Calculated properties

| Compound | System | Method | Remark | Result |
|---|---|---|---|---|
| CH3CH(CH2)NCHCNC(CH2)CH3 adsorption on Ni-terminated δ-Ni2Si(100), axes ordered b < a < c | - | r²SCAN+rVV10//rev-vdW-DF2 | the same calculation in rev-vdW-DF2 missed its lab check | formation energy relative to CH4(g), NH3(g) and H2(g) 8.75 eV |
| NH2 adsorbed on (CH3)3CN-precovered Mo(110) with 2.9 (CH3)3CN per nm² | cell cross-section 1.75 nm^2 | optB88-vdW//rev-vdW-DF2 | the same calculation in rev-vdW-DF2 missed its lab check on clean surfaces | ΔEf [NH3(g)/H2(g) reference] -1.10 eV |
| CH3CCHC on the (10-11) surface of ruthenium | - | r²SCAN+rVV10//rev-vdW-DF2 | the same calculation in rev-vdW-DF2 missed its lab check | ΔEf [CH4(g)/H2(g) reference] 2.85 eV |
| hole-induced peroxide defect in amorphous InGaZnO4 (self-trapped holes, net charge +2) | EF at the conduction band minimum, pristine-film reference, on atoms within a few Å of an O site with states at the VBM (original first shell: 2 Zn at 1.87 and 1.90 Å, 1 In at 2.06 Å) | DD-PBE0 | a learned potential made the glass; not checked against measurements, and a related check on crystals missed; one site in one model | charged-state formation energy (q = +2) 4.67 eV |